Computed values

clean 2×1-reconstructed Si(001) surface, band of the antisymmetric Si-H stretch of SiH3 bonded to Si (2 modes per cell) at the reacting site after the step SiH4(g) → SiH3* + H* (at the two atoms of one dimer (bare Si and bare Si)), 2.4 nm² cell
functional: rev-vdW-DF2
remark: the product may have lower forms
mean length of the bonds involved in the stretch: 1.497 angstrom